DFT results

| Crystal | Case | Method | Remark | Result |
|---|---|---|---|---|
| Mn substituting for Ni at the coincidence interface of Si-terminated NiSi2(111) with O-terminated α-quartz SiO2(0001) | substituting for Ni 1.3 Å from the interface plane, one solute atom per 0.88 nm², matched at 7:4 surface cells, rotated by 19.1°, SiO2 strained by 2.4% and 2.4% | r²SCAN | not checked against measurements; an idealized interface, with no sites tried inside the SiO2; the partner has distorted | segregation energy E_seg (zero: solute substituting in bulk NiSi₂, negative: bound) 0.62 eV |
| pristine AlN (101̄0) facet | F atom (bonded to Al of the surface; the higher in binding energy of 2 such) of reacted hexafluorobutadiene (split into 3 × F (on Al) and C4F3 (on Al and N)), coverage 1.08 per nm² | PBEsol ΔSCF on r²SCAN+rVV10 geometries | not checked against measurements; other products may be lower | core-level F 1s binding-energy shift relative to F bonded to C in gaseous C₄F₆, F-C 1.31 Å -5.48 eV |
| bare zinc-blende ZnS(110) | Cl atom (bonded to Si, and to Zn of the surface) of intact adsorbed SiMe3Cl, coverage 0.82 per nm² | r²SCAN ΔSCF on r²SCAN+rVV10 geometries | its lab check passed, but had no case like this | Cl 2p3/2 core ionization energy (relative to the vacuum level of the surface with no adsorbate, calibrated using one experimental peak) 205.26 eV |
| fluorinated wurtzite ZnO (101̄0) surface with an F coverage of 11.9 nm⁻² | ligand transfer F* + Sn(CH3)4 → CH3* + SnF(CH3)3, which hands CH3 to a top Zn atom (originally bonded to 4 F and 1 O), 1.34 nm² cell | r²SCAN+rVV10 | not checked against measurements; the surface is metastable, as it has a lower form | energy of the lowest-energy bound state located relative to the separated reactants -0.93 eV; ΔE_rxn from the most strongly bound state found to the separated products 1.39 eV |
| clean TiN(111) surface with titanium termination | etch step O3(g) → 3 O (each on 3 Ti) (O3 breaking its O-O bond), 0.93 nm² cell | r²SCAN+rVV10 | not checked against measurements; no saddle was found; r2SCAN+rVV10's magnetism here may be an artefact | activation barrier relative to the initial state 0.00 eV |
| I-doped ZnTe (F-43m, 2.8×10²⁰ cm⁻³, 1.56% of Te sites substituted) | periodic array of neutral dopants, at the undoped r2SCAN+rVV10 lattice, no spin-orbit coupling | r²SCAN | not checked against measurements | number of free electrons per dopant atom 1 |
| amorphous In-Ga-Zn oxide (In:Ga:Zn = 3:1:1) | Zn atom (neighbours O at 1.94, 1.97, 2.05 and 2.49 Å; H at 1.73 Å; nearest metal Ga at 2.87 Å; 1.73 Å from the defect) at an O vacancy holding two H (charge 0; as two H on metals; the missing O was bonded to 2 In and 1 Ga; nearest metals In at 1.8 Å, Ga at 2.0 Å, In at 2.9 Å, Zn at 3.1 Å and In at 3.3 Å) | r²SCAN | such values missed their lab check; a learned potential made the glass; includes a lasting rearrangement of the glass | ⁶⁷Zn NMR quadrupolar coupling parameter C_Q 11.1 MHz; EFG asymmetry parameter η 0.40 |
| the aqueous cleavage of the Sn-O bond of Sn(OH)F2-OSn(OH)3 (a cluster model of SnO2) by HF | 3 further explicit waters, etchant at 1 mol/L, a path on which the metal first binds the new group | r²SCAN-D4/SMD//B3LYP-D4 | this method missed its lab check; includes the metal's uptake of water; the metal may hold too few waters; forms with a further bridge, which can be much lower, were left out | G(reactant complex) − G(separated reactants) at 25 °C -122.4 kJ mol⁻¹; G(TS1) − G(separated reactants) for Sn–F formation at 25 °C -83.0 kJ mol⁻¹; G(intermediate) − G(separated reactants) at 25 °C (bond intact, new non-aqua ligand on the metal) -171.7 kJ mol⁻¹; ΔG of TS2 vs. separated reactants (Sn–O cleavage, 25 °C) -106.3 kJ mol⁻¹; Gibbs energy ΔG of the post-reactive complex relative to the reactants at infinite separation (25 °C) -142.6 kJ mol⁻¹ |